According to WC, RhTe2 (Pnnm) has an electronic density of states near the Fermi level (within about 0.2 eV) of 0.734 states/eV per atom.